1. a-InGaO (In:Ga = 2:1), O atom (bonded to 2 In and 1 Ga at 1.86 to 2.11 Å), defect-free, melt-quenched sample 8: r²SCAN with semicore states (remark: such values missed their lab check; a learned potential made the glass) ¹⁷O quadrupolar coupling constant C_Q 3.56 MHz